crystal & symmetry & system & theory & mean in-plane stress, positive in tension [GPa] \\
\hline
Cr5Ir & P4/mmm & -1% biaxial strain in the (100) plane & GGA-PBEsol & -5.562 \\
Sn$_2$Sb$_2$Te$_3$S$_2$ & No. 8 & -1.5% isotropic strain within the (100) plane & LDA & -1.835 \\